Calculated properties

Crystal  Symmetry  Case  Method  Remark  Result
AlRhTi<sub>2</sub>  I4/mmm  -  r²SCAN  -  calculated band gap 0.00 eV
MnZn<sub>35</sub>O<sub>36</sub>  P3m1  -  r2SCAN, without spin-orbit coupling, over all directions  -  mean electron effective mass 0.20 electron masses
orthorhombic MgLiN  -  -  r²SCAN  -  shear modulus 87 GPa; Young's modulus 203 GPa
Ga<sub>3</sub>MgCe(1 1 2) slab  I-4m2  -  r2SCAN+rVV10  -  surface energy 1.00 J/m²
Au<sub>2</sub>Sr<sub>4</sub>BaO<sub>8</sub>  I4/mmm  temperature: 300, carriers: electrons, doping: 19  r²SCAN  -  ratio of the best axis's peak power factor with electrons at 300 K by AMSET to the worst axis's at that doping 3.0; peak figure of merit with electrons at 300 K for an assumed lattice 0.11; electrons' deformation potential 1.3 eV; electronic permittivity, as AMSET was given it 4.4; static permittivity, as AMSET was given it 13.1; polar phonon's effective energy 39 meV
α-W<sub>2</sub>ErKO<sub>8</sub>  -  neutral W vacancy (V<sub>W</sub>)  r²SCAN  4f moments left out  change of the net moment by a vacancy 0.00 μB
A15 AuTa<sub>3</sub>(1 0 0) slab  Pm-3n  -  r²SCAN  -  surface energy 2.57 J/m²
RuRb<sub>2</sub>O<sub>4</sub>  Pnma  -  r²SCAN  -  net magnetic moment 0.00 μB per atom
Sn<sub>6</sub>CuTi<sub>10</sub>  P-31m  -  r²SCAN  -  calculated band gap 0.00 eV
CdHg<sub>2</sub>MgS<sub>4</sub>(0 0 1) slab  I-42m  -  r²SCAN  -  ionization potential 6.16 eV
Zn<sub>4</sub>SrGe<sub>3</sub>(1 1 2) slab  P4/mmm  -  r²SCAN  -  work function 4.21 eV
Tb<sub>4</sub>As<sub>3</sub>Se  I4/mmm  -  r2SCAN+rVV10  -  shear modulus 60 GPa; Young's modulus 147 GPa
chalcopyrite AlAgTe<sub>2</sub>  -  -  HSE  -  complexity factor of the holes in HSE06 0.9; hole mass in HSE06, in the lightest direction 0.36 mₑ; hole mass in HSE06, in the heaviest direction 0.64 mₑ; least vertical distance from the holes' band to the next, near its edge, in HSE06 0.10 eV; assured complexity factor of the holes in HSE06 0.9; assured density-of-states mass of the holes in HSE06 0.47 mₑ
In<sub>4</sub>Sb<sub>3</sub>P  Pmm2  -  r2SCAN+rVV10  -  formation energy -0.21 eV per atom
Ruddlesden–Popper Ti<sub>3</sub>Sr<sub>4</sub>O<sub>10</sub>  -  interstitial Mg (Mg<sub>i</sub>)  r²SCAN  may include the filling of a band  binding energy of one added Mg atom -2.19 eV; voltage for one added Mg atom -1.09 V
AgCs  Pm-3m  -  r²SCAN  -  density 4.58 g/cm³; energy above competing phases 106 meV/atom; cohesive energy 1.67 eV/atom; states at Fermi level 0.03 per eV per atom